DFT results

When a Cl atom (in Cl3MoO; bonded to Mo; one of 3 alike) of the adsorbed product of the step O-H* + MoOCl4 → O-MoOCl3* + HCl on OH-terminated α-cristobalite SiO2(101) bearing 4.9 single Si–OH groups per square nanometer (coverage = 0.61/nm2) is calculated with r²SCAN ΔSCF on r²SCAN+rVV10 geometries (remark: not checked against measurements; the product may have lower forms; less sure, as electrons probably drifted into a level that the hole pulls down), the Cl 2p3/2 binding energy minus that of Cl bonded to Mo in gaseous MoOCl4 is -0.54 eV and the final-state contribution to the Cl 2p3/2 core-level shift relative to Cl bonded to Mo in gas-phase MoOCl4 is -0.55 eV.

We ran HSE06 ΔSCF on r²SCAN+rVV10 geometries on a Cl atom (in Cl4MoO; bonded to Mo, and to Hf of the surface) of reacted MoOCl4 (split into Cl3MoO (on O) and Cl (on Hf)) on amorphous HfO2 with a surface OH density of 6.7 nm⁻² (coverage = 0.84/nm2) (remark: not checked against measurements; one small patch, and a learned potential made the glass; other products may be lower) and found that its Cl 2p3/2 binding energy minus that of Cl bonded to Mo in gaseous MoOCl4 is -2.97 eV.

We ran r²SCAN ΔSCF on r²SCAN+rVV10 geometries on a Cl atom (bonded to B, and to Rh of the surface; one of 3 alike) of intact adsorbed BCl3 on bare Rh(111) surface (coverage = 1.01/nm2) (remark: not checked against measurements; at best metastable, as a reacted form is lower) and found that its BE(Cl 2p3/2) + Φ(adsorbate-free surface) − BE(Cl 2p3/2, Cl bonded to B in BCl3 gas) is -2.71 eV, its Cl 2p3/2 CLS in the initial-state approximation, relative to Cl bonded to B in gas-phase BCl3, after addition of the adsorbate-free slab's work function is 0.43 eV and its final-state contribution to the Cl 2p3/2 core-level shift relative to Cl bonded to B in gas-phase BCl3, with the work function of the adsorbate-free surface added is -3.14 eV.

We ran r²SCAN ΔSCF on r²SCAN+rVV10 geometries on a Cl atom (bonded to 3 Cu of the surface; one of 2 alike) of reacted GeCl2 (split into Ge (on Cu) and 2 × Cl (on Cu)) on bare Cu(111) (coverage 1.14 per nm²) (remark: not checked against measurements; other products may be lower) and found that its BE(Cl 2p3/2) + Φ(adsorbate-free surface) − BE(Cl 2p3/2, Cl bonded to Ge in GeCl2 gas) is -2.52 eV, its Cl 2p3/2 CLS in the initial-state approximation, relative to Cl bonded to Ge in gas-phase GeCl2, after addition of the adsorbate-free slab's work function is 0.35 eV and its final-state contribution to the Cl 2p3/2 core-level shift relative to Cl bonded to Ge in gas-phase GeCl2, with the work function of the adsorbate-free surface added is -2.87 eV.

We ran RPBE ΔSCF on r²SCAN+rVV10 geometries on a Cl atom (bonded to 3 Ru of the surface; one of 3 alike) of reacted Si2Cl6 (split into ClSi (on Ru), 3 × Cl (on Ru) and Cl2Si (on Ru)) on bare Ru(0001) surface (coverage = 0.99/nm2) (remark: not checked against measurements; other products may be lower) and found that its BE(Cl 2p3/2) + Φ(adsorbate-free surface) − BE(Cl 2p3/2, Cl bonded to Si in Si2Cl6 gas) is -2.52 eV.

When a Cl atom (bonded to 3 Mo of the surface; one of 2 alike) of reacted Cl2 (split into 2 × Cl (on Mo)) on Mo(110) with one threefold-site O atom per two top-layer Mo atoms (2×1 periodicity) (coverage = 0.89/nm2) is calculated with RPBE ΔSCF on r²SCAN+rVV10 geometries (remark: not checked against measurements; other products may be lower), the shift in the chlorine 2p3/2 binding energy with respect to chlorine bonded to chlorine in gaseous Cl2, once the adsorbate-free surface's work function is added is -3.95 eV.

When a Cl atom (bonded to Mo, and to Ir of the surface; Cl-Mo 2.41 Å, Cl-surface Ir 2.39 Å; one of 2 alike) of intact adsorbed MoCl5 on bare Ir(111) surface (coverage = 0.98/nm2) is calculated with r²SCAN ΔSCF on r²SCAN+rVV10 geometries (remark: not checked against measurements; may be in another magnetic state), the BE(Cl 2p3/2) + Φ(adsorbate-free surface) − BE(Cl 2p3/2, Cl bonded to H in HCl gas) is -3.72 eV, the Cl 2p3/2 CLS in the initial-state approximation, relative to Cl bonded to H in gas-phase HCl, after addition of the adsorbate-free slab's work function is 1.06 eV and the final-state contribution to the Cl 2p3/2 core-level shift relative to Cl bonded to H in gas-phase HCl, with the work function of the adsorbate-free surface added is -4.78 eV.

When a Cl atom (in Cl3Zr; bonded to Zr; accepting an H bond from O; Cl-Zr 2.46 Å) of the adsorbed product of the step O-H* + ZrCl4 → O-ZrCl3* + HCl on hydroxylated α-Al2O3(0001) (15.3 bridging OH/nm²) (coverage = 0.73/nm2) is calculated with r²SCAN ΔSCF on r²SCAN+rVV10 geometries (remark: not checked against measurements; the product may have lower forms), the Cl 2p3/2 binding energy minus that of Cl bonded to Zr in gaseous ZrCl4 is -3.61 eV, the ΔBE_initial(Cl 2p3/2) vs. Cl bonded to Zr in ZrCl4(g) is -2.80 eV and the final-state contribution to the Cl 2p3/2 core-level shift relative to Cl bonded to Zr in gas-phase ZrCl4 is -0.81 eV.

When a Cl atom (bonded to Hf) of intact adsorbed HfCl4 on bare W(110) surface (coverage = 0.88/nm2) is calculated with RPBE ΔSCF on r²SCAN+rVV10 geometries (remark: not checked against measurements; a charge-transfer final state, so the main line may lie higher), the BE(Cl 2p3/2) + Φ(adsorbate-free surface) − BE(Cl 2p3/2, Cl bonded to Hf in HfCl4 gas) is -3.03 eV.

When a Cl atom (in CH3AlCl; bonded to Al) of reacted AlMe2Cl (split into CH3AlCl (on O) and CH3 (on O)) on clean amorphous InGaZnO4 (coverage = 0.86/nm2) is calculated with HSE06 ΔSCF on r²SCAN+rVV10 geometries (remark: not checked against measurements; one small patch, and a learned potential made the glass; other products may be lower), the core-level Cl 2p3/2 binding-energy shift (relative to Cl bonded to Al in gaseous AlMe2Cl) is -0.66 eV.

When a Cl atom (bonded to 3 F, and to N of the surface) of intact adsorbed ClF3 on β-Si3N4(0001) with 6.0 NH2 and 6.0 NH per nm² (coverage 0.67 per nm²) is calculated with r²SCAN ΔSCF on r²SCAN+rVV10 geometries (remark: not checked against measurements; at best metastable, as a reacted form is lower; less sure, as electrons probably drifted into a level that the hole pulls down), the Cl 2p3/2 XPS peak shift in binding energy, referenced to Cl with 3 bonded F neighbours in ClF3 vapour is -5.64 eV and the Cl 2p3/2 core-level shift minus its initial-state part, relative to Cl bonded to 3 F in gas-phase ClF3 is -2.66 eV.

We ran r²SCAN ΔSCF on r²SCAN+rVV10 geometries on a Cl atom (bonded to Si; one of 2 alike) of intact adsorbed SiCl2 on clean NiAl(110) slab (coverage = 1.08/nm2) (remark: not checked against measurements) and found that its BE(Cl 2p3/2) + Φ(adsorbate-free surface) − BE(Cl 2p3/2, Cl bonded to Si in SiCl2 gas) is -2.40 eV, its Cl 2p3/2 CLS in the initial-state approximation, relative to Cl bonded to Si in gas-phase SiCl2, after addition of the adsorbate-free slab's work function is 0.03 eV and its final-state contribution to the Cl 2p3/2 core-level shift relative to Cl bonded to Si in gas-phase SiCl2, with the work function of the adsorbate-free surface added is -2.43 eV.

When a Cl atom (in BCl2; bonded to B, and to Si of the surface) of reacted BCl3 (split into BCl2 (on Co and Si) and Cl (on Co and Si)) on clean CoSi2(111) surface with Si–Co–Si trilayer termination (coverage = 0.91/nm2) is calculated with RPBE ΔSCF on r²SCAN+rVV10 geometries (remark: not checked against measurements; other products may be lower), the BE(Cl 2p3/2) + Φ(adsorbate-free surface) − BE(Cl 2p3/2, Cl bonded to B in BCl3 gas) is -2.48 eV.

When a Cl atom (bonded to W, and to Al and 2 Ru of the surface) of intact adsorbed WCl6 on bare RuAl(110) (coverage 1.00 per nm²) is calculated with r²SCAN ΔSCF on r²SCAN+rVV10 geometries (remark: not checked against measurements; at best metastable, as a reacted form is lower), the BE(Cl 2p3/2) + Φ(adsorbate-free surface) − BE(Cl 2p3/2, Cl bonded to W in WCl6 gas) is -1.53 eV, the Cl 2p3/2 CLS in the initial-state approximation, relative to Cl bonded to W in gas-phase WCl6, after addition of the adsorbate-free slab's work function is 0.71 eV and the final-state contribution to the Cl 2p3/2 core-level shift relative to Cl bonded to W in gas-phase WCl6, with the work function of the adsorbate-free surface added is -2.24 eV.

We ran RPBE ΔSCF on r²SCAN+rVV10 geometries on a Cl atom (bonded to Hf, and to Si of the surface) of intact adsorbed HfCl4 on bare NiSi (010) substrate (Pnma axes, b < a, c) (coverage = 0.89/nm2) (remark: not checked against measurements; the thin slab distorts; the surface is metastable, as it has a lower form) and found that its BE(Cl 2p3/2) + Φ(adsorbate-free surface) − BE(Cl 2p3/2, Cl bonded to Hf in HfCl4 gas) is -2.06 eV.

When a Cl atom (no bond to the surface; accepting 2 H bonds from N) of reacted HCl (split into Cl (with no bond to the surface) and H (on N)) on (NH2 + H)/Si(100)-(2×1) (one pair per dimer, all NH2 on one side of the row) (coverage = 0.85/nm2) is calculated with HSE06 ΔSCF on r²SCAN+rVV10 geometries (remark: not checked against measurements; other products may be lower), the Cl 2p3/2 binding energy minus that of Cl bonded to H in gaseous HCl is -6.25 eV.